Calculated properties

GGA-PBEsol gives an intermetallic WPtCu(100) slab (P4/nmm) (slab thickness = 4.1 Å) a work function Φ of 4.7 eV. WC gives a (11-20)-oriented slab of intermetallic BaLaPd2Ga2 (approximately 9 Å thick, with Sn on the outermost Ga sites) a work function Φ of 3.1 eV. r²SCAN+SOC predicts that an intermetallic PtAg2(100) slab (P2/m) (slab thickness = 20.8 Å) has a work function Φ of 4.8 eV. r²SCAN predicts that an intermetallic CaSn2(11-20) slab (R-3m) (slab thickness = 8.8 Å) has a work function Φ of 3.9 eV.